We ran r2SCAN+U on Y$_{2}$ZnMnO$_{6}$ [P2$_{1}$/c] (at 600 K) and found that its frequency below which heat is carried (50%) is 69 cm-1 and its frequency below which heat is carried (90%) is 242 cm-1.
We ran r2SCAN+U on WO$_{2}$F [C2/c] and found that its volume is 14.8 Å³ per atom.
We ran DFT-r2SCAN on C40 CrSi2 [P6222] and found that its strongest infrared line is 378 cm-1, its strongest infrared line's intensity is 2596 km/mol, its total infrared intensity is 6294 km/mol and its highest polar longitudinal frequency is 512 cm-1.
We ran r2SCAN+U on NdVO$_{3}$ [P$\bar{1}$] and found that its rms displacement at 298 K (O, a) is 0.075 Å, its rms displacement at 298 K (O, b) is 0.077 Å and its rms displacement at 298 K (O, c) is 0.077 Å.
When SrMgGe [Pnma] (at 600 K) is calculated with DFT-r2SCAN, the lattice thermal conductivity within one 100 nm grain (a) is 1.3 W/(m K), the lattice thermal conductivity within one 100 nm grain (b) is 1.6 W/(m K) and the lattice thermal conductivity within one 100 nm grain (c) is 1.2 W/(m K).
When KH$_{3}$PO$_{3}$F [P2$_{1}$/c] is calculated with DFT-r2SCAN, the vibrational free energy (50 K) is 139 meV/atom, the vibrational free energy (100 K) is 137 meV/atom, the vibrational free energy (200 K) is 126 meV/atom, the vibrational free energy (298 K) is 109 meV/atom, the vibrational free energy (600 K) is 33 meV/atom and the vibrational free energy (1000 K) is -114 meV/atom.
When SrCa$_{2}$WN$_{4}$ [Pbca] is calculated with DFT-r2SCAN, the highest phonon frequency is 928 cm-1, the mean phonon frequency is 329 cm-1, the Debye temperature of the mean phonon frequency is 631 K, the widest phonon gap is 289 cm-1, the zero point energy is 61.1 meV/atom and the isochoric specific heat at 298 K is 0.388 J/(g K).
When electrons in Ba2Nb2O7 [C2/m] is calculated with HSE06 + SOC, the Seebeck coefficient at 900 K (doping 1e+18 per cm³) is -702 μV/K, the Seebeck coefficient at 900 K (doping 1e+19 per cm³) is -504 μV/K, the Seebeck coefficient at 900 K (doping 1e+20 per cm³) is -312 μV/K and the Seebeck coefficient at 900 K (doping 1e+21 per cm³) is -148 μV/K.
We ran r2SCAN+rVV10 and r2SCAN on CaAg2SnSe4 [I222] and found that its largest longitudinal e is 0.51 C/m², its size of hydrostatic d is 0.0 pC/N, its largest thickness coupling k2 is 4.4 %, its largest clamped film e31f is 1.27 C/m² and its largest harvesting figure is 8.7 GPa.
When layered hexagonal MgMoN$_{2}$ (at 300 K) is calculated with DFT-r2SCAN, the cubic forces at classical thermal displacements percent of harmonic is 9, the four phonon percent of heat carrying phonons scattering is 2 and the tunnelling percent of conductivity is 0.00.
When SnGe$_{3}$S$_{4}$ [Pm] is calculated with HSE06 + SOC, the undoped Seebeck coefficient (900 K) is -260 μV/K.
We ran DFT-r2SCAN on chalcopyrite AgAlS$_{2}$ and found that its Frohlich coupling (hole) is 1.3 and its Frohlich coupling (electron) is 0.54.
When SrRuOsO$_{6}$ [P312] (at 600 K) is calculated with DFT-r2SCAN, the median speed (heat carriers along the worst direction) is 1.5 km/s and the median lifetime (heat carriers along the worst direction) is 5.6 ps.
We ran DFT-r2SCAN on AgSCN [C2/c] and found that its static permittivity is 10.8.
We ran DFT-r2SCAN on kagome Fe$_{3}$Sn$_{2}$ [R$\bar{3}$m] and found that its mean on site force constant (Fe) is 114 N/m and its mean on site force constant (Sn) is 134 N/m.
When electrons as charge carriers in Zn$_{4}$B$_{6}$O$_{12}$S [I$\bar{4}$3m] is calculated with HSE06 + SOC, the Seebeck coefficient at 600 K (doping 1e+18 per cm³) is -498 μV/K, the Seebeck coefficient at 600 K (doping 1e+19 per cm³) is -302 μV/K and the Seebeck coefficient at 600 K (doping 1e+20 per cm³) is -128 μV/K.